Calculated properties

Compound, Symmetry, System, Functional, Remark, Work function [eV], measured
La3Co, Pnma, "(001) surface, 13.0 Å film", r2SCAN, -, 2.54, -
Cu5Al4, I4/mmm, "(1 1 0) facet, 11.1 Å thick film", HSE06, "doubtful: the k-mesh, or the interpolation on it, may be too coarse", 4.45, -
Y2InN, Cmcm, "(1 1 0) facet, 10.3 Å thick film", r2SCAN, -, 3.06, -
Te2As2Se, -, "Bi-for-Te substitution in a sheet, substituted fraction x = 1/24", r2SCAN+D3(BJ), doubtful, 5.10, -
Sr2YCu3O6, P4/mmm, "(1 0 1) facet, 3.6 Å thick film", r2SCAN, -, 4.30, -
mu-W6Fe7, -, "(10-11) facet, 12.0 Å thick film", PBEsol, -, 4.52, -
2H-niobium ditelluride, -, "sheet, layer count 1", HSE06+D3(BJ), -, 5.19, -
NbNi2Al, P4/mmm, "(1 1 0) facet, 17.6 Å thick film", r2SCAN+rVV10, -, 4.49, -
TaAu2Cu, P4/mmm, "(1 1 0) facet, 6.2 Å thick film", HSE06, -, 4.57, -
RhPt2Al4, R-3m, "(0001) facet, 13.7 Å thick film", r2SCAN+SOC, doubtful, 4.27, -
Hf2Ti4In3, C2/m, "(1 0 0) facet, 13.8 Å thick film", HSE06, -, 3.94, -
GaBi2, I4/mmm, "(100) surface, 9.3 Å film", PBEsol, -, 4.15, -
BaNi3, R-3m, "(11-20) facet, 6.1 Å thick film", HSE06, doubtful, 2.63, -
Sr5Ca, Pmmn, "(0 1 0) facet, 18.7 Å thick film", HSE06, -, 2.60, -
CrFe2Rh, I4/mmm, "(1 0 0) facet, 5.4 Å thick film", r2SCAN, doubtful, 4.42, -
V4ZnC2S, P-6m2, "(11-20) facet, 7.5 Å thick film", N12, -, 3.80, -
Ti5Ni7, P-3m1, "(10-10) facet, 12.4 Å thick film", PBEsol, -, 4.22, -
SrAl2, P6/mmm, "(11-20) facet, 13.9 Å thick film", PBEsol, -, 3.77, -
Hf3Mn2Ag, P4/mmm, "(1 1 0) facet, 6.6 Å thick film", r2SCAN, doubtful, 4.15, -
TiIr2RhAl4, R-3m, "(11-20) facet, 10.7 Å thick film", HISS, not the ground state, 4.63, -
Au2Ag3Zn6, -, "(001) film, thickness ≈ 10 Å, indices referred to the ordered cell, Pt substituted for the outermost Au", PBEsol, -, 4.77, -
MgSc2Au2, P4/mbm, "(1 0 0) facet, 15.3 Å thick film", PBEsol, -, 3.53, -
vanadium(III) oxide (V2O3), C2/m, "(1 0 0) facet, 19.9 Å thick film", EV93, -, 4.31, V2O3 (R-3c): work function = 4.9 eV (photoemission spectroscopy)
Mg6MnGa2, -, "(10-10) film, thickness ≈ 14 Å, indices referred to the ordered cell, Al substituted for the outermost Ga", LDA, -, 4.09, -
V4Rh4Co, I4/mmm, "(0 0 1) facet, 5.5 Å thick film", r2SCAN+rVV10, doubtful, 4.35, -
La2Pd6B, R-3m, "(0001) facet, 5.1 Å thick film", HSEsol, -, 3.58, -
WMoC, P-3m1, "(10-10) facet, 7.9 Å thick film", v2-sregTM, -, 3.92, -
Ta4CN, C2/m, "(0 1 0) facet, 7.7 Å thick film", HISS, -, 3.50, -
TaCo6Al5, Cmmm, "(0 1 0) facet, 18.3 Å thick film", BEEF-vdW, doubtful, 5.07, -
Ti3In, -, "(001) film, about 10 Å thick ({10-10} on the underlying hexagonal axes)", HSE06, -, 4.15, -
Ta4WC5, I4/mmm, "(0 0 1) facet, 11.0 Å thick film", r2SCAN+SOC, doubtful, 3.46, -
LaFeSi3, I4mm, "(1 0 0) facet, 4.1 Å thick film", HSE06, -, 3.65, -